Calculated properties

r²SCAN gives Ca₃CuN₂O in No. 123 (uniaxial strain ∥ [001]: +1%) a mean ε_trans of -0.223 %.